{"formula": "sarcopside-type nickel phosphate", "case": "(101) slab", "xc": "r2SCAN+U", "specific surface energy [J m⁻²]": 0.78}
{"formula": "BaAu2Sn2", "sg": "P4/nmm", "xc": "r²SCAN", "enthalpy of formation [eV per atom]": -0.64}
{"formula": "orthorhombic TaKTeO6", "sg": "Imma, no. 74", "case": "(011) slab", "xc": "r²SCAN", "specific surface energy [J m⁻²]": 0.94}
{"formula": "orthorhombic IrRuPb2O7", "sg": "Imma, no. 74", "xc": "r²SCAN", "max. atomic moment [Bohr magnetons]": 0.80, "net magnetization [T]": 0.00, "magnitude of the spin polarisation of the Fermi-level density of states [%]": 0.00, "energy gain of the FM state over the most stable alternative spin configuration [meV per magnetic atom]": -9}
{"formula": "orthorhombic InSbO3", "sg": "Pnma, no. 62", "xc": "G0W0 with spin-orbit coupling", "calculated band-gap energy [eV]": 3.73}
{"formula": "tetragonal CdMg4S5", "sg": "I-4m2, no. 119", "xc": "r²SCAN", "bulk modulus K [GPa]": 60}
{"formula": "trigonal Mo4Zr3Hf3N6S8Br4F2", "sg": "P3, no. 143", "case": "point defect P_S", "xc": "r2SCAN+rVV10, against HSE06's band edges", "acceptor ionization energy [eV]": 0.32, "deepest defect level measured from the nearest band edge [eV]": 0.32, "peak position of the acceptor luminescence band [eV]": 1.67, "classical energy barrier to non-radiative capture at the defect [eV]": 4.03}
{"formula": "K3TaO4", "sg": "Pnma", "xc": "r2SCAN+rVV10", "magnetic moment [μB per atom]": 0.00}
{"formula": "cubic SnHgCa2", "sg": "Fm-3m, no. 225", "xc": "r2SCAN+rVV10", "bulk modulus K [GPa]": 42}
{"formula": "orthorhombic Co4NiTe10", "sg": "Pnnm, no. 58", "xc": "r²SCAN", "magnetic moment [μB per atom]": 0.40}
{"formula": "tetragonal Ga3Pt4I", "sg": "P4/mmm, no. 123", "xc": "r2SCAN+rVV10", "V/N [A^3/atom]": 20.1}
{"formula": "beta-pyrochlore W2CsO6", "xc": "r²SCAN", "V/N [A^3/atom]": 15.3}